{"compound": "AuTaWO6", "space_group": "C2221", "method": "r²SCAN+U", "theoretical least direct gap [eV]": 1.35}
{"compound": "SnV₂I₆", "space_group": "P3̄m1", "method": "DFT-HSE06", "theoretical least direct gap [eV]": 3.01}
{"compound": "MgIr₂S₄", "space_group": "Fd3̄m", "method": "DFT-HSE06", "theoretical least direct gap [eV]": 2.26, "theoretical band gap with spin-orbit coupling [eV]": 2.24}
{"compound": "Hf₃Zr₃Mo₄N₆S₈Br₄F₂", "space_group": "P3", "method": "DFT-HSE06", "theoretical least direct gap [eV]": 2.25}
{"compound": "BeB₂O₄", "space_group": "Cc", "method": "DFT-HSE06", "theoretical least direct gap [eV]": 9.92}
{"compound": "CsKGa₂O(BO₃)₂", "space_group": "C222₁", "method": "DFT-HSE06", "theoretical least direct gap [eV]": 5.33}
{"compound": "Sm₂MnRhO₆", "space_group": "P2₁/c", "method": "DFT-r2SCAN", "remark": "4f levels left out", "theoretical least direct gap [eV]": 0.39}
{"compound": "Ga2Al2Ge4TeSe3", "space_group": "R3m", "method": "DFT-HSE06", "theoretical least direct gap [eV]": 1.18, "theoretical band gap with spin-orbit coupling [eV]": 1.09}
{"compound": "Na₃LiSn₂O₆", "space_group": "C2/m", "method": "DFT-HSE06", "theoretical least direct gap [eV]": 4.71, "theoretical band gap with spin-orbit coupling [eV]": 4.59}
{"compound": "MgAlReN4", "space_group": "P4122", "method": "HSEsol", "theoretical least direct gap [eV]": 2.77, "theoretical band gap with spin-orbit coupling [eV]": 2.77, "density [g/cm³]": 6.76, "energy above competing phases [meV/atom]": 128}
{"compound": "Ba₃Cu₂ScInO₅Te₂", "space_group": "Cmcm", "method": "DFT-HSE06", "theoretical least direct gap [eV]": 2.04, "theoretical band gap with spin-orbit coupling [eV]": 1.80, "density [g/cm³]": 6.49, "energy above competing phases [meV/atom]": -9}
{"compound": "KSrBiMoO₆", "space_group": "Pna2₁", "method": "HSEsol", "theoretical least direct gap [eV]": 3.86, "theoretical band gap with spin-orbit coupling [eV]": 3.70, "density [g/cm³]": 4.76, "energy above competing phases [meV/atom]": 35}
{"compound": "Rb2PtTe2", "space_group": "Immm", "method": "DFT-HSE06", "theoretical least direct gap [eV]": 2.29, "theoretical band gap with spin-orbit coupling [eV]": 1.56}
{"compound": "Na₃VSe₄", "space_group": "P4̄2₁c", "method": "DFT-HSE06", "theoretical least direct gap [eV]": 1.47, "theoretical band gap with spin-orbit coupling [eV]": 1.39}
{"compound": "Be15Se17", "space_group": "Cmm2", "method": "DFT-HSE06", "theoretical least direct gap [eV]": 1.22}
{"compound": "ZnSn₃O₇", "space_group": "P2/m", "method": "DFT-HSE06", "theoretical least direct gap [eV]": 2.56, "theoretical band gap with spin-orbit coupling [eV]": 2.57, "density [g/cm³]": 6.39, "energy above competing phases [meV/atom]": 37}